Q: What does DFT-HSE06 give for the neutral Pb vacancy in dugganite-type Pb₃Mn₃P₂TeO₁₄ (relative to the pure elements, supercell of 46 atoms) (remark: not the ground state)?
A: The defect formation energy is 3.23 eV.

Task: estimate the DFT (LDA) result for PdAgBr6 in C2/m.
Answer: N(E) within ~0.4 eV of E_F 0.545 states/eV per atom

Task: estimate the AM05 result for tetragonal O1 Sb2 Sr4 in I4mm, tetragonal.
Answer: electron band mass 0.20 m0

Q: What does DFT-PBEsol give for a (110) surface slab of Al1 Ir2 W1 (≈10 Å thick, Al → Ni substitution at the outermost Al sites)?
A: The work function φ is 5.09 eV.

Q: What does revTPSS give for a neutral Mg vacancy (site 2 of 2) in Mg2SnSiN4 in P21 (32-atom cell, from the pure elements) (remark: doubtful: it includes the strain energy of another functional's geometry)?
A: The defect formation energy is 6.53 eV.

Task: estimate the DFT-HSE06 result for the (101) tetragonal Cl3 K1 Mn1 surface in P4/mbm, tetragonal (8.1-Å-thick slab) (remark: not the ground state).
Answer: mean distance to the closest neighbouring atom 2.508 angstrom, film thickness t from the outermost nuclear positions 7.888 angstrom and min. internuclear distance 2.306 angstrom

Task: estimate the DFT-PBEsol result for the (110) monoclinic Br6 Li2 U1 surface in C2/m, monoclinic (11.4-Å-thick slab).
Answer: surface energy γ 0.03 J/m²

Task: estimate the vdW-DF3-opt2 result for the (110) tetragonal Au1 Ca2 Sr1 surface in P4mm, tetragonal (10.6-Å-thick slab).
Answer: calculated bandgap energy 0.00 eV

Q: What does mBEEF give for orthorhombic C4 Hf2 Nb1 Si1 in Pmc2₁, orthorhombic?
A: The N(E) within ~0.4 eV of E_F is 0.325 states/eV per atom.

Task: estimate the DFT-PBEsol result for a neutral H interstitial in Hf2AlN MAX phase in P63/mmc (32-atom cell, from the pure elements).
Answer: defect formation energy -0.22 eV

Q: What does HSE06+D3(BJ) give for an I dopant on a Te site (site 2 of 3) in monoclinic ordered Sb₂Se₁.₅Te₁.₅ in Cm, monoclinic (1-in-9 replacement)?
A: The calculated maximum gap around the Fermi energy is 0.606 eV and the calculated ε(lowest unoccupied) − ε(highest occupied) is 0.000 eV.
In the lab, undoped Sb2Se1.5Te1.5 (alloy) shows an optical gap of 0.09 eV (optical properties).

Q: What does r²SCAN+rVV10 give for the (100) monoclinic Au1 Mn1 O3 surface in P2₁/m, monoclinic (4.4-Å-thick slab) (remark: not the ground state; doubtful: it includes the strain energy of another functional's geometry)?
A: The surface energy γ is 0.73 J/m².